Relaxed structures from a DFT study of these cases:
- an O vacancy with added H near the interface of monoclinic HfO2(001) on amorphous SiO2
- an O vacancy near the interface of monoclinic HfO2(001) on amorphous SiO2

They can include metastable forms and reference structures, such as a clean host or a free molecule. Learned potentials proposed many of the starting structures, and made any amorphous part.

A periodic cell (HHf50O177Si39, charge +3), relaxed in r2SCAN:
267
Lattice="11.4649 0 0 0.1224 11.5557 0 0 0 26.6217" pbc="T T T"
O 7.942 8.792 0.045
O 10.578 1.849 0.068
O 0.523 4.116 0.13
O 2.939 8.58 0.094
O 3.511 11.326 0.131
O 1.287 6.742 0.208
O 5.976 4.52 0.327
O 2.797 2.303 0.492
O 9.608 5.297 0.514
O 0.635 9.317 0.467
O 7.485 0.196 0.628
Hf 5.712 11.405 0.666
Hf 10.071 9.047 0.923
Hf 7.709 4.497 1.18
Hf 0.8 2.23 1.253
Hf 3.056 6.774 1.267
Hf 9.158 0.791 1.371
Hf 4.691 3.175 1.437
Hf 11.449 5.53 1.629
Hf 2.416 10.13 1.558
O 8.256 2.678 1.695
Hf 7 8.058 1.722
O 1.218 0.31 1.779
O 3.622 4.934 1.814
O 5.822 9.642 1.798
O 10.607 7.369 2.01
O 5.433 1.409 2.356
O 7.729 6.163 2.375
O 10.129 10.652 2.376
O 0.868 3.776 2.583
O 3.212 8.321 2.578
O 10.804 1.72 2.719
O 8.555 8.672 2.715
O 6.285 3.973 2.775
O 1.655 6.268 2.764
O 3.866 10.89 2.807
O 8.153 0.557 3.247
O 3.498 2.824 3.197
O 10.275 5.099 3.232
O 5.676 7.417 3.155
O 1.23 9.729 3.253
Hf 7.134 2.267 3.685
Hf 4.831 9.305 3.749
Hf 0.329 11.549 3.678
Hf 2.581 4.569 3.766
Hf 9.488 6.957 3.764
Hf 3.964 1.02 4.058
Hf 8.662 10.336 4.13
Hf 10.839 3.305 4.204
Hf 6.268 5.639 4.159
Hf 1.719 7.957 4.212
O 1.93 0.759 4.409
O 6.647 9.918 4.417
O 8.835 3.018 4.475
O 4.295 5.307 4.497
O 11.211 7.51 4.585
O 5.866 1.298 5.01
O 10.538 10.551 5.043
O 1.299 3.614 5.122
O 8.178 5.923 5.057
O 3.63 8.249 5.137
O 11.143 1.465 5.33
O 4.388 10.709 5.337
O 6.582 3.783 5.355
O 2.046 6.072 5.388
O 8.945 8.379 5.351
O 3.588 2.047 5.879
O 10.473 4.384 5.94
O 5.917 6.674 5.925
O 1.334 8.98 5.925
O 8.252 11.305 5.891
Hf 1.585 1.718 6.324
Hf 6.256 10.943 6.321
Hf 8.454 4.04 6.361
Hf 3.904 6.34 6.397
Hf 10.811 8.609 6.394
Hf 9.889 0.412 6.747
Hf 5.308 2.744 6.739
Hf 0.75 5.051 6.832
Hf 7.665 7.341 6.798
Hf 3.105 9.647 6.78
O 2.145 11.437 7.043
O 8.956 2.228 7.115
O 4.392 4.546 7.149
O 6.716 9.127 7.098
O 11.313 6.854 7.24
O 6.185 1.022 7.64
O 10.864 10.259 7.645
O 1.64 3.329 7.713
O 8.548 5.642 7.727
O 3.99 7.936 7.751
O 0.082 1.265 7.94
O 4.765 10.497 7.929
O 6.999 3.602 7.981
O 2.428 5.894 8.027
O 9.325 8.179 8.015
O 8.793 0.061 8.499
O 4.257 2.421 8.522
O 1.992 9.284 8.501
O 11.134 4.692 8.609
O 6.622 7.006 8.628
Hf 7.894 1.862 8.926
Hf 1.076 11.1 8.907
Hf 3.313 4.202 9.005
Hf 5.647 8.795 8.969
Hf 10.21 6.507 9.095
Hf 4.677 0.59 9.31
Hf 0.144 2.88 9.4
Hf 9.357 9.811 9.39
Hf 7.076 5.194 9.457
Hf 2.475 7.542 9.49
O 2.687 0.244 9.669
O 7.37 9.505 9.732
O 9.619 2.419 9.857
O 5.079 4.868 9.869
O 0.512 7.075 9.928
O 6.573 0.838 10.246
O 11.247 10.123 10.203
O 2.015 3.174 10.305
O 8.957 5.357 10.365
O 4.424 7.728 10.383
O 0.444 0.987 10.545
O 7.318 3.285 10.532
O 5.118 10.23 10.515
O 2.822 5.605 10.639
O 9.673 7.921 10.705
O 4.297 1.618 11.066
O 2.101 8.828 11.105
O 8.95 10.956 11.122
O 11.237 3.853 11.253
O 6.706 6.11 11.492
Hf 2.291 1.21 11.558
Hf 9.198 3.611 11.607
Hf 7.04 10.463 11.622
Hf 4.694 5.904 11.66
Hf 0.096 8.241 11.73
Hf 6.112 2.19 11.813
Hf 10.735 11.535 11.85
Hf 3.849 9.463 11.923
Hf 1.538 4.591 12.06
O 3.012 11.137 12.344
Hf 8.382 7.03 12.416
O 7.51 8.765 12.377
O 4.992 3.855 12.49
O 1.449 6.87 12.582
O 10.97 9.824 12.704
O 9.625 1.663 12.785
O 7.204 0.667 12.875
O 2.528 2.889 12.859
O 7.594 3.07 13.048
O 4.003 7.687 12.992
O 0.694 0.658 13.134
O 9.326 4.946 13.075
O 5.444 10.513 13.088
O 10.457 7.071 13.163
O 3.264 5.383 13.281
O 4.763 1.593 13.607
Si 3.986 3.104 13.565
Si 2.703 6.881 13.607
Si 8.24 1.704 13.658
O 0.44 4.771 13.654
Si 10.558 5.586 13.944
Si 5.024 0.045 14.263
O 1.592 9.832 14.254
O 8.034 6.928 14.366
Si 0.835 11.304 14.472
O 10.781 11.049 15.03
O 3.894 3.545 15.066
O 2.292 7.415 15.074
O 3.922 11.013 15.09
O 8.206 1.68 15.274
O 6.14 0.257 15.392
O 10.371 5.409 15.534
Si 1.584 8.809 15.534
O 8.934 9.136 15.492
O 1.531 0.434 15.706
Si 8.195 7.699 15.766
O 11.491 8.647 15.907
Si 10.324 9.79 15.967
Si 6.893 1.398 16.244
Si 2.894 11.128 16.321
O 6.003 2.753 16.426
O 6.736 7.913 16.398
Si 4.617 3.604 16.502
O 2.4 9.613 16.694
O 4.809 5.177 16.804
O 9.004 6.94 16.975
Si 10.224 5.888 17.072
O 3.531 2.991 17.516
O 10.201 10.33 17.467
O 3.421 0.334 17.574
O 0.124 6.605 17.564
O 4.542 7.742 17.637
O 7.214 0.802 17.708
Si 6.043 8.368 17.767
Si 4.181 6.179 17.918
O 6.267 9.955 17.868
O 2.6 5.994 18.056
O 9.989 4.706 18.199
Si 3.071 1.712 18.366
O 1.492 1.717 18.677
Si 1.198 6.373 18.74
Si 7.026 11.105 18.717
Si 10.051 10.58 19.04
O 6.623 7.75 19.172
O 4.909 5.736 19.299
O 10.735 0.365 19.427
O 8.457 10.675 19.364
Si 10.709 4.384 19.645
O 1.363 7.709 19.622
O 3.96 1.76 19.7
O 0.658 5.174 19.685
Si 0.367 1.473 19.818
O 10.753 9.371 19.874
O 5.97 11.435 19.896
O 10.992 2.836 19.965
Si 6.115 6.496 20.043
O 7.352 5.506 20.307
Si 0.734 8.922 20.449
O 1.82 10.138 20.434
Si 4.809 0.817 20.683
O 9.796 4.882 20.898
O 1.167 1.019 21.185
Si 8.332 5.051 21.498
O 5.487 6.884 21.515
Si 2.195 11.263 21.548
O 3.675 0.011 21.556
O 5.783 1.765 21.553
O 0.547 8.492 22.02
O 7.721 3.658 22.125
O 5.162 4.247 22.061
Si 6.233 3.055 22.367
Si 5.065 5.771 22.592
O 8.346 6.227 22.658
O 1.724 10.633 23.006
O 3.629 5.999 23.293
Si 0.773 9.349 23.355
O 6.131 2.536 23.925
O 6.061 5.855 23.88
Si 7.447 6.651 23.93
O 10.821 9.808 23.985
O 7.146 8.215 24.192
O 10.207 0.748 24.305
O 0.105 2.984 24.431
O 1.396 8.401 24.545
O 8.319 10.474 24.483
O 3.645 1.383 24.632
O 1.809 5.035 24.7
Si 3.379 5.237 24.682
O 10.703 5.422 24.765
Si 9.856 10.813 24.764
Si 4.889 2.421 24.912
O 4.137 3.851 24.927
Si 0.421 4.402 25.135
Si 11.221 1.609 25.176
Si 7.3 9.457 25.224
O 8.158 6.095 25.297
O 1.195 0.952 25.659
Si 9.702 6.207 25.75
O 5.967 10.219 25.682
Si 2.802 1.069 25.977
O 4.006 6.077 26.017
O 10.242 7.687 26.007
Si 1.431 8.254 26.128
H 4.83 5.538 26.275
O 5.331 1.927 26.419
O 10.001 10.787 26.398

A periodic cell (HHf50O177Si39, net moment 1 μB), relaxed in r2SCAN:
267
Lattice="11.4649 0 0 0.1224 11.5557 0 0 0 26.6217" pbc="T T T"
O 10.498 1.846 0.089
O 0.514 4.078 0.084
O 2.906 8.628 0.116
O 7.9 8.808 0.073
O 3.453 11.326 0.095
O 1.161 6.703 0.168
O 6.173 4.128 0.298
O 2.775 2.31 0.518
O 9.63 5.315 0.532
O 0.598 9.289 0.514
O 7.46 0.259 0.593
H 5.786 6.579 0.7
Hf 5.687 11.398 0.676
Hf 3.783 6.894 1.032
Hf 9.982 9.008 0.963
Hf 0.774 2.239 1.232
Hf 7.764 4.497 1.253
Hf 9.124 0.786 1.389
Hf 4.723 3.2 1.388
Hf 2.383 10.107 1.55
Hf 0.152 5.601 1.587
Hf 6.788 7.931 1.62
O 1.177 0.315 1.777
O 8.316 2.686 1.81
O 3.727 4.993 1.807
O 5.861 9.741 1.873
O 10.626 7.368 2.004
O 5.463 1.45 2.355
O 10.117 10.676 2.393
O 7.757 6.159 2.5
O 0.919 3.775 2.551
O 3.244 8.372 2.573
O 10.804 1.75 2.739
O 8.555 8.657 2.695
O 6.297 4.009 2.825
O 3.845 10.961 2.785
O 1.651 6.266 2.858
O 3.524 2.859 3.205
O 10.321 5.119 3.232
O 8.118 0.539 3.264
O 5.714 7.466 3.311
O 1.23 9.747 3.28
Hf 0.2 0.006 3.659
Hf 7.147 2.283 3.682
Hf 2.623 4.632 3.705
Hf 9.477 6.967 3.703
Hf 4.825 9.351 3.716
Hf 3.965 1.063 4.019
Hf 1.752 7.939 4.136
Hf 8.653 10.285 4.079
Hf 10.857 3.363 4.153
Hf 6.308 5.664 4.172
O 1.929 0.794 4.403
O 8.852 3.031 4.506
O 4.323 5.337 4.529
O 6.645 9.945 4.463
O 11.214 7.558 4.567
O 5.86 1.308 5.023
O 10.53 10.547 5.038
O 1.306 3.643 5.105
O 8.21 5.924 5.122
O 3.642 8.251 5.149
O 11.144 1.466 5.337
O 4.373 10.724 5.337
O 6.598 3.781 5.391
O 2.066 6.085 5.431
O 8.939 8.382 5.364
O 3.591 2.059 5.893
O 1.353 8.974 5.926
O 8.262 11.302 5.901
O 10.493 4.381 5.963
O 5.947 6.654 6
Hf 1.585 1.738 6.284
Hf 10.841 8.614 6.342
Hf 6.269 10.948 6.289
Hf 8.478 4.05 6.351
Hf 3.925 6.354 6.383
Hf 9.89 0.409 6.699
Hf 5.313 2.747 6.716
Hf 3.106 9.651 6.736
Hf 0.772 5.06 6.79
Hf 7.697 7.344 6.787
O 2.139 11.447 7.035
O 8.965 2.229 7.129
O 6.728 9.13 7.116
O 4.393 4.546 7.165
O 11.313 6.853 7.237
O 6.203 1.042 7.649
O 10.874 10.275 7.638
O 1.653 3.35 7.712
O 8.57 5.65 7.771
O 4.001 7.957 7.765
O 0.094 1.287 7.945
O 4.777 10.514 7.927
O 7.017 3.619 8
O 2.444 5.912 8.049
O 9.347 8.189 8.03
O 8.809 0.069 8.507
O 4.27 2.424 8.536
O 2.003 9.296 8.505
O 11.15 4.702 8.625
O 6.645 7.017 8.668
Hf 7.908 1.866 8.904
Hf 5.664 8.803 8.942
Hf 1.084 11.11 8.871
Hf 3.322 4.207 8.983
Hf 10.229 6.51 9.071
Hf 4.7 0.592 9.281
Hf 0.159 2.887 9.371
Hf 7.097 5.199 9.439
Hf 9.375 9.826 9.354
Hf 2.492 7.555 9.454
O 2.703 0.243 9.666
O 7.391 9.513 9.736
O 9.634 2.428 9.869
O 5.094 4.876 9.875
O 0.527 7.097 9.922
O 6.587 0.831 10.249
O 11.256 10.122 10.198
O 2.022 3.168 10.305
O 8.961 5.375 10.405
O 4.427 7.726 10.393
O 0.458 0.985 10.542
O 7.331 3.285 10.539
O 5.133 10.225 10.511
O 2.828 5.595 10.644
O 9.687 7.913 10.727
O 4.315 1.613 11.07
O 2.108 8.84 11.109
O 8.964 10.956 11.129
O 11.251 3.86 11.262
Hf 2.311 1.2 11.528
O 6.713 6.114 11.522
Hf 9.213 3.619 11.594
Hf 4.707 5.911 11.638
Hf 7.059 10.45 11.604
Hf 0.113 8.248 11.71
Hf 6.128 2.186 11.795
Hf 10.748 11.531 11.828
Hf 3.853 9.46 11.902
Hf 1.554 4.582 12.035
Hf 8.413 7.022 12.377
O 7.537 8.756 12.383
O 3.029 11.139 12.358
O 5.005 3.842 12.498
O 1.462 6.877 12.575
O 10.996 9.832 12.709
O 9.637 1.649 12.798
O 2.534 2.878 12.847
O 7.208 0.66 12.879
O 4.008 7.709 13.008
O 0.694 0.653 13.14
O 7.604 3.066 13.052
O 9.356 4.926 13.098
O 5.462 10.492 13.087
O 10.484 7.065 13.169
O 3.286 5.387 13.28
Si 3.991 3.082 13.547
O 4.77 1.576 13.611
Si 8.247 1.698 13.649
Si 2.715 6.88 13.596
O 0.48 4.776 13.663
Si 10.591 5.58 13.941
Si 5.03 0.027 14.245
O 1.597 9.818 14.261
O 8.075 6.921 14.359
Si 0.834 11.288 14.461
O 3.868 3.497 15.059
O 2.297 7.399 15.076
O 3.933 10.992 15.086
O 10.792 11.033 15.058
O 8.2 1.67 15.273
O 6.135 0.236 15.393
O 10.414 5.4 15.543
Si 1.593 8.791 15.532
O 8.94 9.131 15.533
O 1.537 0.417 15.7
Si 8.218 7.675 15.759
O 11.502 8.628 15.918
Si 10.339 9.774 15.99
Si 6.886 1.381 16.235
Si 2.901 11.111 16.308
O 5.992 2.736 16.426
O 6.755 7.862 16.399
Si 4.598 3.581 16.484
O 2.409 9.598 16.693
O 4.771 5.162 16.757
O 9.027 6.921 16.978
Si 10.253 5.875 17.076
O 3.529 2.976 17.523
O 10.237 10.305 17.498
O 3.428 0.319 17.562
O 0.145 6.599 17.585
O 4.56 7.719 17.638
O 7.207 0.784 17.703
Si 6.071 8.326 17.769
Si 4.193 6.155 17.907
O 6.309 9.913 17.858
O 2.613 5.993 18.098
O 10.014 4.698 18.21
Si 3.083 1.687 18.371
O 1.506 1.692 18.689
Si 7.034 11.082 18.712
Si 1.207 6.377 18.774
Si 10.069 10.57 19.068
O 4.965 5.67 19.243
O 6.641 7.707 19.172
O 10.745 0.362 19.445
O 8.47 10.675 19.366
O 1.363 7.717 19.645
O 3.981 1.732 19.695
Si 10.714 4.381 19.672
O 0.66 5.179 19.714
Si 0.387 1.462 19.843
O 10.761 9.371 19.919
O 5.956 11.386 19.877
O 11.018 2.831 19.967
Si 6.131 6.443 20.041
O 7.375 5.465 20.305
Si 0.745 8.921 20.503
O 1.827 10.139 20.457
Si 4.828 0.793 20.69
O 9.794 4.858 20.917
O 1.186 1.013 21.204
O 5.844 1.73 21.513
Si 8.327 5.03 21.536
O 5.456 6.833 21.475
O 3.688 0.003 21.565
Si 2.205 11.251 21.592
O 5.182 4.206 21.982
O 7.728 3.627 22.147
O 0.574 8.485 22.06
Si 6.229 3.026 22.372
Si 5.035 5.715 22.568
O 8.32 6.224 22.658
O 1.732 10.62 23.031
O 3.576 5.888 23.184
Si 0.774 9.335 23.423
O 6.043 5.81 23.83
O 6.046 2.507 23.903
Si 7.417 6.619 23.96
O 10.801 9.815 23.963
O 7.101 8.178 24.215
O 10.149 0.714 24.326
O 11.36 2.989 24.413
O 1.762 4.828 24.509
O 8.296 10.415 24.484
O 3.52 1.466 24.59
O 1.375 8.409 24.606
Si 3.297 5.257 24.661
O 10.702 5.474 24.76
Si 9.824 10.775 24.798
Si 4.806 2.452 24.917
O 4.153 3.919 25.001
Si 0.368 4.383 25.1
Si 11.126 1.62 25.2
O 8.154 6.04 25.283
Si 7.269 9.422 25.262
O 1.136 1.037 25.683
O 5.937 10.207 25.685
Si 9.688 6.213 25.773
O 3.669 6.299 25.802
Si 2.767 1.1 25.985
O 10.133 7.729 25.991
Si 1.41 8.19 26.207
O 5.209 1.825 26.374
O 9.977 10.763 26.418

A periodic cell (HHf50O177Si39, charge +2, net moment 1 μB), relaxed in r2SCAN:
267
Lattice="11.4649 0 0 0.1224 11.5557 0 0 0 26.6217" pbc="T T T"
O 10.552 1.849 0.075
O 0.516 4.114 0.105
O 2.929 8.623 0.104
O 7.933 8.805 0.075
O 3.49 11.325 0.127
O 1.335 6.73 0.201
O 6.03 4.362 0.291
O 2.783 2.304 0.483
O 9.614 5.298 0.536
O 0.61 9.3 0.499
O 7.472 0.213 0.626
Hf 5.697 11.405 0.668
Hf 9.999 9.024 0.951
Hf 0.79 2.237 1.244
Hf 7.71 4.496 1.204
Hf 3.206 6.808 1.239
Hf 9.144 0.789 1.381
Hf 4.708 3.179 1.409
Hf 11.512 5.561 1.615
Hf 2.404 10.13 1.564
O 8.267 2.681 1.729
Hf 6.832 8.002 1.69
O 1.201 0.318 1.777
O 3.628 4.919 1.774
O 5.803 9.672 1.833
O 10.638 7.368 2.005
O 5.445 1.419 2.352
O 7.708 6.152 2.425
O 10.122 10.661 2.386
O 0.89 3.788 2.566
O 3.241 8.348 2.601
O 10.805 1.739 2.725
O 8.553 8.647 2.679
O 6.277 3.984 2.79
O 1.712 6.288 2.764
O 3.848 10.929 2.81
O 3.513 2.839 3.206
O 10.312 5.121 3.231
O 8.152 0.56 3.258
O 1.236 9.742 3.273
O 5.784 7.518 3.364
Hf 0.2 0.003 3.675
Hf 7.137 2.275 3.682
Hf 2.598 4.586 3.744
Hf 9.471 6.975 3.728
Hf 4.827 9.347 3.775
Hf 3.962 1.042 4.051
Hf 8.659 10.309 4.1
Hf 10.843 3.332 4.186
Hf 6.293 5.65 4.173
Hf 1.727 7.957 4.198
O 1.925 0.78 4.408
O 6.643 9.993 4.428
O 8.838 3.039 4.477
O 4.301 5.355 4.479
O 11.206 7.537 4.57
O 5.863 1.314 5.019
O 10.537 10.551 5.04
O 1.302 3.627 5.111
O 8.2 5.93 5.084
O 3.632 8.261 5.161
O 11.138 1.472 5.33
O 8.934 8.389 5.345
O 6.587 3.789 5.367
O 2.045 6.079 5.394
O 4.378 10.73 5.355
O 3.585 2.052 5.891
O 1.337 8.976 5.935
O 8.264 11.298 5.896
O 10.48 4.379 5.952
O 5.932 6.62 5.996
Hf 1.581 1.729 6.311
Hf 6.271 10.955 6.315
Hf 8.461 4.05 6.359
Hf 3.909 6.351 6.394
Hf 10.815 8.617 6.372
Hf 9.888 0.414 6.728
Hf 5.309 2.749 6.731
Hf 0.755 5.06 6.817
Hf 7.675 7.342 6.796
Hf 3.103 9.655 6.778
O 2.136 11.444 7.041
O 8.952 2.231 7.115
O 4.37 4.539 7.139
O 6.706 9.124 7.091
O 11.306 6.857 7.233
O 6.194 1.035 7.646
O 10.866 10.268 7.643
O 1.641 3.341 7.712
O 8.558 5.646 7.748
O 3.993 7.943 7.765
O 0.084 1.279 7.943
O 4.769 10.507 7.936
O 7.001 3.615 7.987
O 2.43 5.906 8.032
O 9.33 8.188 8.015
O 8.801 0.071 8.504
O 4.265 2.427 8.531
O 1.997 9.295 8.51
O 11.141 4.703 8.617
O 6.645 7.022 8.657
Hf 7.898 1.869 8.918
Hf 1.075 11.11 8.897
Hf 3.313 4.206 8.994
Hf 5.652 8.801 8.962
Hf 10.214 6.513 9.085
Hf 4.684 0.594 9.302
Hf 0.148 2.888 9.39
Hf 9.365 9.822 9.376
Hf 7.084 5.201 9.452
Hf 2.482 7.549 9.48
O 2.691 0.251 9.668
O 7.377 9.524 9.724
O 9.623 2.431 9.858
O 5.082 4.881 9.863
O 0.516 7.09 9.923
O 6.578 0.84 10.248
O 11.251 10.127 10.203
O 2.017 3.175 10.304
O 8.959 5.371 10.385
O 4.426 7.731 10.391
O 0.446 0.991 10.545
O 7.321 3.29 10.534
O 5.123 10.231 10.517
O 2.822 5.605 10.638
O 9.676 7.924 10.71
O 4.303 1.617 11.071
O 2.104 8.833 11.11
O 8.955 10.958 11.126
O 11.241 3.858 11.257
Hf 2.297 1.209 11.548
O 6.707 6.109 11.505
Hf 9.203 3.617 11.603
Hf 7.046 10.461 11.614
Hf 4.698 5.91 11.651
Hf 0.102 8.246 11.722
Hf 6.117 2.191 11.807
Hf 10.739 11.535 11.843
Hf 3.851 9.463 11.918
Hf 1.542 4.59 12.051
O 3.017 11.139 12.349
Hf 8.394 7.028 12.396
O 7.513 8.759 12.369
O 4.995 3.852 12.489
O 1.453 6.872 12.578
O 10.979 9.827 12.707
O 9.628 1.661 12.788
O 7.205 0.666 12.877
O 2.529 2.888 12.855
O 7.596 3.07 13.05
O 4.004 7.695 12.999
O 0.693 0.658 13.138
O 9.336 4.939 13.087
O 5.45 10.508 13.089
O 10.467 7.068 13.161
O 3.271 5.385 13.279
O 4.766 1.591 13.61
Si 3.987 3.1 13.558
Si 2.706 6.881 13.603
Si 8.242 1.704 13.654
O 0.454 4.774 13.658
Si 10.57 5.585 13.944
Si 5.026 0.041 14.257
O 1.593 9.828 14.257
O 8.056 6.931 14.359
Si 0.834 11.3 14.469
O 10.785 11.045 15.042
O 3.887 3.533 15.063
O 2.291 7.409 15.075
O 3.925 11.008 15.089
O 8.204 1.676 15.273
O 6.138 0.249 15.393
O 10.388 5.407 15.539
Si 1.586 8.802 15.533
O 8.934 9.14 15.512
O 1.532 0.428 15.706
Si 8.206 7.692 15.761
O 11.493 8.64 15.91
Si 10.33 9.787 15.978
Si 6.891 1.391 16.24
Si 2.896 11.121 16.317
O 6 2.746 16.427
O 6.743 7.886 16.394
Si 4.611 3.595 16.495
O 2.403 9.606 16.693
O 4.798 5.169 16.793
O 9.016 6.937 16.976
Si 10.238 5.886 17.076
O 3.53 2.983 17.517
O 10.221 10.322 17.482
O 3.42 0.325 17.573
O 0.137 6.602 17.573
O 4.553 7.731 17.645
O 7.212 0.795 17.706
Si 6.06 8.347 17.766
Si 4.191 6.168 17.921
O 6.29 9.934 17.86
O 2.61 5.992 18.082
O 9.998 4.711 18.211
Si 3.073 1.702 18.367
O 1.495 1.712 18.683
Si 7.03 11.093 18.712
Si 1.204 6.376 18.756
Si 10.058 10.578 19.053
O 6.644 7.727 19.168
O 4.938 5.709 19.285
O 10.737 0.367 19.438
O 8.463 10.675 19.365
O 1.363 7.714 19.633
O 3.966 1.748 19.698
Si 10.712 4.388 19.662
O 0.661 5.179 19.701
Si 0.373 1.473 19.83
O 10.755 9.373 19.896
O 5.959 11.408 19.882
O 11.001 2.838 19.971
Si 6.136 6.472 20.041
O 7.371 5.482 20.312
O 1.821 10.14 20.445
Si 0.737 8.923 20.472
Si 4.815 0.802 20.68
O 9.804 4.879 20.919
O 1.175 1.019 21.195
O 5.812 1.744 21.528
Si 8.335 5.034 21.522
O 5.495 6.864 21.502
O 3.679 0.007 21.56
Si 2.197 11.26 21.567
O 5.198 4.227 22.028
O 0.558 8.489 22.038
O 7.741 3.627 22.134
Si 6.248 3.027 22.363
Si 5.061 5.744 22.571
O 8.316 6.205 22.681
O 1.723 10.63 23.018
O 3.59 5.928 23.198
Si 0.772 9.345 23.383
O 6.106 2.502 23.91
O 6.02 5.853 23.883
Si 7.42 6.633 23.961
O 10.811 9.805 23.984
O 7.13 8.196 24.216
O 10.175 0.728 24.317
O 11.495 2.97 24.42
O 8.307 10.443 24.494
O 3.598 1.369 24.606
O 1.747 4.987 24.6
Si 3.312 5.191 24.6
O 1.389 8.406 24.572
O 10.661 5.419 24.761
Si 9.84 10.791 24.786
Si 4.853 2.395 24.891
O 4.107 3.83 24.875
Si 0.371 4.387 25.115
Si 11.183 1.598 25.185
O 8.132 6.066 25.317
Si 7.29 9.436 25.26
O 1.169 0.964 25.66
O 5.956 10.213 25.692
Si 9.677 6.199 25.773
O 3.906 6.094 25.887
Si 2.783 1.066 25.975
O 10.214 7.681 26.014
H 4.809 5.736 26.07
Si 1.424 8.251 26.163
O 5.28 1.877 26.389
O 9.992 10.775 26.414
